C16H14N2O3 (space group P-1) / r2SCAN+rVV10 / heat of formation -0.20 eV per atom